[DFT-PBEsol] rutile TiO2, (101) film at -3% biaxial strain, space group P21/c, the ideal rutile cell's axes, single domain at 0 K and fixed strain (remark: the same calculation in r2SCAN+rVV10 missed its lab check; undoped rutile TiO2 comes out much too soft): ΔD/(ε0 ΔE) normal to the film between E = ±1 MV/cm = 308, induced out-of-plane polarisation at a field of 1 MV/cm = 27.19 μC/cm², stored energy density U (E = 1 MV/cm, out of plane) = 10.66 J/cm³
[DFT-PBEsol] perovskite SrTiO₃ with 1 Ti replaced by Ga and 1 O by F in a supercell of 4 formula units, lowest-energy config. found, stress = 0, SG Pm, pseudocubic a ≤ b ≤ c, single domain, 0 K, const. strain (remark: the same calculation in r2SCAN+rVV10 missed its lab check; the cell is polar, so this may be a frozen ferroelectric's response; omits the quantum motion that keeps real SrTiO3 non-polar): εr along a between E = −1 and +1 MV/cm = 78.3, change in a-axis polarization from 0 to 1 MV/cm for the field polarity with the smaller response = 6.69 μC/cm², dielectric energy density under 1 MV/cm applied in the less polarizable sense along a = 3.19 J/cm³, P(1 MV/cm) − P(0) along a in the softer sense = 7.00 μC/cm², ESD at 1 MV/cm along a (softer bias polarity) = 3.38 J/cm³
[DFT (LDA)] rocksalt MgO with 1 Mg replaced by Be in a supercell of 16 formula units, (111) film clamped to the lattice of VN, space group Cm, pseudocubic axes a ≤ b ≤ c, single domain at 0 K and fixed strain (remark: not checked against measurements; r2SCAN+rVV10 misses the rise in permittivity seen in real (Be,Mg)O films): ΔD/(ε0 ΔE) normal to the film between E = ±1 MV/cm = 10.2, out-of-plane induced polarization at 1 MV/cm (stiffer sense) = 0.81 μC/cm², ESD (1 MV/cm, field normal to film, stiffer sense) = 0.41 J/cm³
[DFT (LDA)] MgO in the rock-salt structure, (111) film clamped to the lattice of VN, space group R-3m, pseudocubic axes a ≤ b ≤ c, single domain at 0 K and fixed strain (remark: not checked against measurements; r2SCAN+rVV10 misses the rise in permittivity seen in real (Be,Mg)O films): ΔD/(ε0 ΔE) normal to the film between E = ±1 MV/cm = 8.39, induced out-of-plane polarisation at a field of 1 MV/cm = 0.65 μC/cm², stored energy density U (E = 1 MV/cm, out of plane) = 0.33 J/cm³
[r²SCAN+rVV10 with PBEsol's Born charges and ε∞] rutile TiO₂ with 1 Be_Ti and 2 H_i per 16-f.u. cell, most stable configuration found, fully relaxed cell, P1 symmetry, parent rutile axes a ≤ b, monodomain response at 0 K and fixed strain (remark: this method missed its lab check; the rutile cell is partly reconstructed; the rutile cell can't hold a distortion that may lower it; the cell is polar, so this may be a frozen ferroelectric's response; undoped rutile TiO2 comes out much too soft): effective dielectric constant along the c axis over a ±1 MV/cm field range = 170, polarization change ΔP from 0 to 1 MV/cm along the stiffer of the ±c directions = 14.78 μC/cm², stored energy density U for a 1 MV/cm field in the less polarizable sense of the c axis = 6.91 J/cm³, P(1 MV/cm) − P(0) along c in the softer sense = 15.07 μC/cm², dielectric energy storage density at 1 MV/cm along the more polarizable of the +c and −c directions = 7.13 J/cm³
[DFT (LDA)] perovskite SrTiO₃ with 1 Ti replaced by Ta and 1 O by N in a supercell of 4 formula units, stress-free P4 cell, most stable ordering found, pseudocubic frame with a ≤ b ≤ c, single-domain state at 0 K, strain held fixed (remark: the same calculation in r2SCAN+rVV10 missed its lab check; the cell is polar, so this may be a frozen ferroelectric's response; omits the quantum motion that keeps real SrTiO3 non-polar): large-signal permittivity along b over ±1 MV/cm = 134, change in polarization along b on applying 1 MV/cm = 11.75 μC/cm², charged energy density for a b-axis field of 1 MV/cm = 5.20 J/cm³
[r²SCAN+rVV10 with PBEsol's Born charges and ε∞] RP-phase Sr₂TiO₄, stress-free, space group I4/mmm, the ideal Ruddlesden-Popper cell's axes a ≤ b, single domain at 0 K and fixed strain (remark: this method missed its lab check): large-signal permittivity along b over ±1 MV/cm = 67.4, change in polarization along b on applying 1 MV/cm = 5.88 μC/cm², charged energy density for a b-axis field of 1 MV/cm = 2.85 J/cm³
[r²SCAN+rVV10 with PBEsol's Born charges and ε∞] TiO₂ (anatase, 8 f.u.) with Ti partially replaced by 1 Sc and 1 Ta, stress-free P-42m cell, most stable atomic arrangement found, axes from the ideal anatase lattice (a ≤ b), evaluated for a single domain at 0 K with strain clamped (remark: this method missed its lab check): large-signal permittivity along b over ±1 MV/cm = 74.0, change in polarization along b on applying 1 MV/cm = 6.46 μC/cm², charged energy density for a b-axis field of 1 MV/cm = 3.01 J/cm³
[r²SCAN+rVV10 with PBEsol's Born charges and ε∞] perovskite (SrTiO₃)_8 containing 3 substitutional Zr at Ti positions, constant-strain, single-domain values at 0 K for one stress-free quasirandom P1 structure, pseudocubic axes ordered a ≤ b ≤ c (remark: this method missed its lab check; seems to include a switch that may be irreversible; the cell is polar, so this may be a frozen ferroelectric's response; omits the quantum motion that keeps real SrTiO3 non-polar): effective dielectric constant along the c axis over a ±1 MV/cm field range = 124, polarization change ΔP from 0 to 1 MV/cm along the stiffer of the ±c directions = 4.88 μC/cm², stored energy density U for a 1 MV/cm field in the less polarizable sense of the c axis = 2.39 J/cm³, P(1 MV/cm) − P(0) along c in the softer sense = 16.91 μC/cm², dielectric energy storage density at 1 MV/cm along the more polarizable of the +c and −c directions = 4.54 J/cm³
[DFT (LDA)] (Ca, Ta) co-doped rutile TiO₂ with 1 Ca and 2 Ta on Ti sites in 8 formula units, most stable arrangement identified, unstressed, Cm (No. 8), ideal rutile frame with a ≤ b, mechanically clamped monodomain at 0 K (remark: the same calculation in r2SCAN+rVV10 missed its lab check; the cell is polar, so this may be a frozen ferroelectric's response; undoped rutile TiO2 comes out much too soft): large-signal permittivity along b over ±1 MV/cm = 87.8, induced polarization ΔPb at 1 MV/cm (E ∥ b, polarity with the weaker response) = 7.68 μC/cm², volumetric capacitive energy density at 1 MV cm⁻¹ along b, for the field sign giving the smaller induced polarization = 3.79 J/cm³, change in polarization on applying 1 MV/cm along the softer of the ±b directions = 7.70 μC/cm², energy stored per unit volume in a 1 MV/cm field along the softer of the ±b directions = 3.80 J/cm³
[DFT (LDA)] rocksalt MgO with 2 Mg replaced by Be in a supercell of 16 formula units, one quasi-random cell, (001) film at 0% biaxial strain, space group Cm, pseudocubic axes a ≤ b, single domain at 0 K and fixed strain (remark: not checked against measurements; r2SCAN+rVV10 misses the rise in permittivity seen in real (Be,Mg)O films): ΔD/(ε0 ΔE) normal to the film between E = ±1 MV/cm = 9.58, induced out-of-plane polarisation at a field of 1 MV/cm = 0.76 μC/cm², stored energy density U (E = 1 MV/cm, out of plane) = 0.38 J/cm³
[r²SCAN+rVV10 with PBEsol's Born charges and ε∞] Be-doped rutile TiO₂ with 1 Be replacing Ti and 1 O vacancy per 16 formula units, most stable configuration found, fully relaxed cell, P1 symmetry, parent rutile axes a ≤ b, monodomain response at 0 K and fixed strain (remark: this method missed its lab check; the rutile cell is partly reconstructed; the rutile cell can't hold a distortion that may lower it; the cell is polar, so this may be a frozen ferroelectric's response; undoped rutile TiO2 comes out much too soft): effective dielectric constant along the c axis over a ±1 MV/cm field range = 160, polarization change ΔP from 0 to 1 MV/cm along the stiffer of the ±c directions = 12.70 μC/cm², stored energy density U for a 1 MV/cm field in the less polarizable sense of the c axis = 5.67 J/cm³, P(1 MV/cm) − P(0) along c in the softer sense = 15.54 μC/cm², dielectric energy storage density at 1 MV/cm along the more polarizable of the +c and −c directions = 7.02 J/cm³
[DFT (LDA)] rutile-type TiO₂ with 1 Sn substituted for Ti per 8 formula units, coherent (110) epilayer on MoO₂, Cm symmetry, axes referred to the ideal rutile cell, a ≤ b, monodomain, constant-strain response at 0 K (remark: the same calculation in r2SCAN+rVV10 missed its lab check; the cell is polar, so this may be a frozen ferroelectric's response; undoped rutile TiO2 comes out much too soft): ΔD/(ε0 ΔE) normal to the film between E = ±1 MV/cm = 67.9, induced out-of-plane polarisation at a field of 1 MV/cm = 5.92 μC/cm², stored energy density U (E = 1 MV/cm, out of plane) = 2.93 J/cm³
[r²SCAN+rVV10 with PBEsol's Born charges and ε∞] rutile TiO2 with 4 Ge for Ti in 8 formula units, one quasi-random cell, stress-free, space group Cm, the ideal rutile cell's axes a ≤ b, single domain at 0 K and fixed strain (remark: this method missed its lab check; seems to include a switch that may be irreversible; the cell is polar, so this may be a frozen ferroelectric's response; undoped rutile TiO2 comes out much too soft): large-signal permittivity along b over ±1 MV/cm = 88.0, induced polarization ΔPb at 1 MV/cm (E ∥ b, polarity with the weaker response) = 4.34 μC/cm², volumetric capacitive energy density at 1 MV cm⁻¹ along b, for the field sign giving the smaller induced polarization = 2.05 J/cm³, change in polarization on applying 1 MV/cm along the softer of the ±b directions = 11.06 μC/cm², energy stored per unit volume in a 1 MV/cm field along the softer of the ±b directions = 2.01 J/cm³
[DFT (LDA)] perovskite-structured SrTiO₃, (110) film clamped to the lattice of LaNiO3, space group Imma, pseudocubic axes a ≤ b, single domain at 0 K and fixed strain (remark: the same calculation in r2SCAN+rVV10 missed its lab check; functionals disagree on whether it's polar; omits the quantum motion that keeps real SrTiO3 non-polar): ΔD/(ε0 ΔE) normal to the film between E = ±1 MV/cm = 204, induced out-of-plane polarisation at a field of 1 MV/cm = 18.00 μC/cm², stored energy density U (E = 1 MV/cm, out of plane) = 6.48 J/cm³
[DFT-PBEsol] anatase TiO2 with 2 Zn for Ti and 2 O vacancies in 8 formula units, lowest arrangement found, stress-free, space group P21, the ideal anatase cell's axes a ≤ b, single domain at 0 K and fixed strain (remark: the same calculation in r2SCAN+rVV10 missed its lab check; the anatase cell is probably only metastable; the anatase cell is partly reconstructed): large-signal permittivity along b over ±1 MV/cm = 25.5, change in polarization along b on applying 1 MV/cm = 2.17 μC/cm², charged energy density for a b-axis field of 1 MV/cm = 1.08 J/cm³
[DFT (LDA)] Al-doped rutile TiO₂ with 2 Al replacing Ti and 1 O vacancy per 16 formula units, lowest-energy configuration found, (101) film epitaxially strained to SnO₂, space group P1, ideal rutile axes, single domain at 0 K and constant strain (remark: the same calculation in r2SCAN+rVV10 missed its lab check; the rutile cell can't hold a distortion that may lower it; for one orientation of the dopants; undoped rutile TiO2 comes out much too soft): ΔD/(ε0 ΔE) normal to the film between E = ±1 MV/cm = 82.0, out-of-plane induced polarization at 1 MV/cm (stiffer sense) = 6.75 μC/cm², ESD (1 MV/cm, field normal to film, stiffer sense) = 3.31 J/cm³
[DFT (LDA)] rutile TiO2 with 2 Nd for Ti and 1 O vacancy in 16 formula units, lowest arrangement found, stress-free, space group P1, the ideal rutile cell's axes a ≤ b, single domain at 0 K and fixed strain (remark: the same calculation in r2SCAN+rVV10 missed its lab check; the rutile cell is partly reconstructed; the rutile cell can't hold a distortion that may lower it; the cell is polar, so this may be a frozen ferroelectric's response; undoped rutile TiO2 comes out much too soft): effective dielectric constant along the c axis over a ±1 MV/cm field range = 122, polarization change ΔP from 0 to 1 MV/cm along the stiffer of the ±c directions = 8.81 μC/cm², stored energy density U for a 1 MV/cm field in the less polarizable sense of the c axis = 4.13 J/cm³, P(1 MV/cm) − P(0) along c in the softer sense = 12.54 μC/cm², dielectric energy storage density at 1 MV/cm along the more polarizable of the +c and −c directions = 6.34 J/cm³
[DFT-PBEsol] anatase TiO₂ co-doped with 1 Sc on Ti and 1 Cl on O sites per 8 formula units, lowest-energy configuration found, relaxed to zero stress, space group P1, parent anatase axes with a ≤ b, single domain at 0 K and constant strain (remark: the same calculation in r2SCAN+rVV10 missed its lab check; functionals give different space groups; seems to include a switch that may be irreversible; the cell is polar, so this may be a frozen ferroelectric's response): large-signal permittivity along b over ±1 MV/cm = 117, induced polarization ΔPb at 1 MV/cm (E ∥ b, polarity with the weaker response) = 5.51 μC/cm², volumetric capacitive energy density at 1 MV cm⁻¹ along b, for the field sign giving the smaller induced polarization = 2.45 J/cm³, change in polarization on applying 1 MV/cm along the softer of the ±b directions = 15.06 μC/cm², energy stored per unit volume in a 1 MV/cm field along the softer of the ±b directions = 2.63 J/cm³
[r²SCAN+rVV10 with PBEsol's Born charges and ε∞] anatase TiO₂ co-doped with 2 La on Ti and 2 Cl on O sites per 8 formula units, stress-free P-1 cell, most stable atomic arrangement found, axes from the ideal anatase lattice (a ≤ b), evaluated for a single domain at 0 K with strain clamped (remark: this method missed its lab check; the anatase cell is probably only metastable; the anatase cell is partly reconstructed): large-signal permittivity along b over ±1 MV/cm = 24.5, change in polarization along b on applying 1 MV/cm = 2.08 μC/cm², charged energy density for a b-axis field of 1 MV/cm = 1.04 J/cm³
[DFT (LDA)] rutile TiO2 with 1 Mg for Ti and 1 O vacancy in 8 formula units, lowest arrangement found, (110) film at -2% biaxial strain, space group Cm, the ideal rutile cell's axes a ≤ b, single domain at 0 K and fixed strain (remark: the same calculation in r2SCAN+rVV10 missed its lab check; for one orientation of the dopants; the cell is polar, so this may be a frozen ferroelectric's response; undoped rutile TiO2 comes out much too soft): ΔD/(ε0 ΔE) normal to the film between E = ±1 MV/cm = 70.9, out-of-plane induced polarization at 1 MV/cm (stiffer sense) = 5.45 μC/cm², ESD (1 MV/cm, field normal to film, stiffer sense) = 2.64 J/cm³
[r²SCAN+rVV10 with PBEsol's Born charges and ε∞] 16-formula-unit anatase TiO₂ cell containing 1 Sr_Ti and 1 oxygen vacancy (V_O), lowest arrangement found, stress-free, space group Pm, the ideal anatase cell's axes a ≤ b, single domain at 0 K and fixed strain (remark: this method missed its lab check; the cell is polar, so this may be a frozen ferroelectric's response): large-signal permittivity along b over ±1 MV/cm = 58.2, change in polarization along b on applying 1 MV/cm = 5.07 μC/cm², charged energy density for a b-axis field of 1 MV/cm = 2.43 J/cm³
[DFT-PBEsol] perovskite-phase SrHfO₃ with 2 aluminum substituted for hafnium and 1 oxygen vacancy for every 8 formula units, lowest arrangement found, stress-free, space group Amm2, pseudocubic axes a ≤ b ≤ c, single domain at 0 K and fixed strain (remark: not checked against measurements): effective dielectric constant along the c axis over a ±1 MV/cm field range = 31.0, induced polarization along c at 1 MV/cm = 2.66 μC/cm², stored energy density U under an electric field of 1 MV/cm along c = 1.33 J/cm³
[DFT (LDA)] rocksalt MgO with 2 Mg replaced by Be in a supercell of 16 formula units, one quasi-random cell, (111) film clamped to the lattice of NbN, space group P1, pseudocubic axes a ≤ b ≤ c, single domain at 0 K and fixed strain (remark: not checked against measurements; r2SCAN+rVV10 misses the rise in permittivity seen in real (Be,Mg)O films): ΔD/(ε0 ΔE) normal to the film between E = ±1 MV/cm = 11.8, induced out-of-plane polarisation at a field of 1 MV/cm = 0.96 μC/cm², stored energy density U (E = 1 MV/cm, out of plane) = 0.48 J/cm³